Simulation summary

HSE06 predicts that Hf substituting for Ge in zinc-blende Ge₀.₅Si₀.₅ has a dNN(Hf–Si) at q = 0 of 2.52 Å and a magnitude of the Hf displacement from its lattice site for defect charge 0 of 0.91 Å.